Calculated properties

- SrZnMn(PO4)2 (space group #2): r²SCAN+U enthalpy of formation -2.6 eV atom⁻¹
- YSc4Zn5 (space group #123): r2SCAN meta-GGA plasma frequency ωp 4.05 eV, RMS Fermi velocity 3.98 ×10⁵ m/s, bulk resistivity × electron mean free path 12.9 ×10⁻¹⁶ Ω m², smallest intraband plasma frequency 3.27 eV, maximum plasma frequency 4.38 eV, product of bulk resistivity and mean free path (ρ0λ) along the optimal axis 11.3 ×10⁻¹⁶ Ω m²
- ordered Cs0.5Rb0.5Li2Sb (space group #25): r²SCAN + SOC valence-band spin splitting 0.00 meV, spin splitting ΔCB 0.00 meV, spin-splitting strength α in the conduction band 0.09 eV Å
- SrZn2Ga2 (space group #139): r2SCAN meta-GGA single-crystal elastic constant C11 128 GPa, single-crystal elastic constant C12 10.0 GPa, single-crystal elastic constant C13 40.4 GPa, single-crystal elastic constant C33 109 GPa, single-crystal elastic constant C44 43.7 GPa, single-crystal elastic constant C66 31.4 GPa
- CuF2 (space group #61): HSE06 hybrid DFT calculated electronic band gap 5.0 eV
- SrCa14La (space group #123): r2SCAN meta-GGA single-crystal elastic constant C11 36.0 GPa, single-crystal elastic constant C12 2.0 GPa, single-crystal elastic constant C13 15.0 GPa, single-crystal elastic constant C33 22.9 GPa, single-crystal elastic constant C44 16.3 GPa, single-crystal elastic constant C66 2.9 GPa
- Ba2Cu6GaSi (space group #166): r2SCAN meta-GGA PDOS(EF) of barium 5d orbitals per eV per atom of Ba 0.65, PDOS(EF) of copper 3d orbitals per eV per atom of Cu 0.12, PDOS(EF) of gallium 4s orbitals per eV per atom of Ga 0.060, PDOS(EF) of gallium 4p orbitals per eV per atom of Ga 0.82, PDOS(EF) of silicon 3p orbitals per eV per atom of Si 0.59
- HfTaB3 (space group #63): r2SCAN meta-GGA average interband contribution to Im(ε) in the 800–2500 nm range 34
- Ti3VC2As2 (space group P3m1): r2SCAN meta-GGA bulk modulus B0 189 GPa
- Be2InO2(PO4) (space group #15): r2SCAN meta-GGA P–O nearest-neighbor distance 1.51 Å, Be–O nearest-neighbor distance 1.57 Å, In–O nearest-neighbor distance 2.14 Å
- K2CaCu6O2(AsO4)4 (space group C2): r²SCAN shifted to the HSE06 gap direct absorption edge (α = 1 μm⁻¹) 3.68 eV, calculated onset energy in excess of the band gap Eg 0.17 eV, direct absorption edge (α = 10 μm⁻¹) 3.82 eV, linear absorption coefficient (direct transitions, 589 nm) 0.00 per μm, ideal solar cell efficiency η (thickness L = 0.5 μm, direct absorption) 0.7 %
- Sc2Mg3 (space group #166): r2SCAN meta-GGA volume-normalized absorption cross section of a small nanosphere in water (400–700 nm) 20 μm²/μm³, volume-normalized absorption cross section of a small nanosphere in water (700–1350 nm) 3.2 μm²/μm³
- litidionite (KNaCuSi4O10): r²SCAN+U enthalpy of formation -2.7 eV atom⁻¹
- ordered SrGa1.5Al2.5 (space group #115): r2SCAN meta-GGA ρλ product along the least favorable axis 76.2 ×10⁻¹⁶ Ω m²
- Ca2PdCu4As3 (space group P-4m2): r2SCAN meta-GGA number of 4p electrons per arsenic atom in filled states 4.4, centre of gravity of the occupied As 4p states with respect to the Fermi energy -3.61 eV
- SrPbZn2O2S2 (space group #156): HSE06 hybrid DFT calculated Eg (direct) 3.37 eV, calculated SOC-corrected band gap 3.16 eV, calculated min. direct gap (incl. SOC) 3.19 eV